- InMgCa(001) slab (Pnma), 17.5 Å thick film: HSE06 density of states within about 0.2 eV of the Fermi level 0.610 states/eV per atom
- BiCuCa(001) slab (P4/nmm), 13.8 Å thick film: LDA (remark: doubtful) density of states within about 0.2 eV of the Fermi level 0.121 states/eV per atom
- Nb8TaTi2(001) slab (C2/m), 12.3 Å thick film: r²SCAN density of states within about 0.2 eV of the Fermi level 1.392 states/eV per atom
- Al2Y6O(111) slab (Fm-3m), 16.4 Å thick film: HISS density of states within about 0.2 eV of the Fermi level 0.819 states/eV per atom
- AgPtLa2Mg4 (Amm2): r²SCAN density of states within about 0.2 eV of the Fermi level 0.512 states/eV per atom
- Ir (R-3m), (11-20) surface, 10.8 Å film: vdW-DF-C09 density of states within about 0.2 eV of the Fermi level 1.201 states/eV per atom
- Heusler Co2MnGa (Fm-3m): WC density of states within about 0.2 eV of the Fermi level 0.549 states/eV per atom, mean Fermi velocity 1.914 10⁵ m/s, spin polarisation near the Fermi level 77.23 %, largest spin moment on one atom 2.558 μB [lab value: ordered moment 3 μB (L21, for Mn)]
- Pt6Cr2B, thin (111)-oriented layer, thickness t ≈ 14 Å (ordered-cell indices), V substitution at the outermost Cr sites: HSE06 density of states within about 0.2 eV of the Fermi level 0.288 states/eV per atom, spin polarisation near the Fermi level 6.74 %, largest spin moment on one atom 3.622 μB
- NiCo2PdGe2(11-20) slab (P3m1), 8.0 Å thick film: HSE06 density of states within about 0.2 eV of the Fermi level 0.286 states/eV per atom, spin polarisation near the Fermi level -4.03 %, largest spin moment on one atom 1.933 μB
- SnCoY(100) slab (Pnma), 14.4 Å thick film: r²SCAN density of states within about 0.2 eV of the Fermi level 0.642 states/eV per atom
- ordered NbNiGe0.5Si0.5(010) slab (Pmc2_1), 21.3 Å thick film: HSE06 density of states within about 0.2 eV of the Fermi level 0.490 states/eV per atom
- BaPd2Al (Pmmn), (010) surface, 10.4 Å film: GGA-PBEsol density of states within about 0.2 eV of the Fermi level 0.531 states/eV per atom